Compound & Space group & Case & Method & Remark & Result \\
\hline
Sc$_{4}$BiSe$_{2}$ & No. 63 & - & DFT (r2SCAN) & - & ΔE$_{f}$ -1.3 eV per atom \\
PrPa$_{2}$O$_{6}$ & No. 71 & - & DFT (r2SCAN) & 4f moments left out & total magnetic moment per atom 0.1 Bohr magnetons per atom \\
MnTiSe$_{5}$ & No. 11 & - & r2SCAN+rVV10 & - & theoretical band gap 0.1 eV \\
La$_{2}$ScSi$_{2}$ & No. 127 & (221) slab & r2SCAN+rVV10 & - & work function 3.1 eV \\